Computed values

Formula & Symmetry & System & Functional & Remark & Result \\
\hline
rutile VO₂(1 0 0) surface & No. 136 & 11.3-Å-thick slab & DFT-PBEsol & doubtful: differences from other cells or methods may come from unequal k-meshes, smearings or other settings & largest spin moment on one atom 0.922 μB \\
rhombohedral iridium ruthenium selenide Ir₃RuSe₈ & No. 148 & - & DFT (LDA) & - & volume 17.9 Å³/atom \\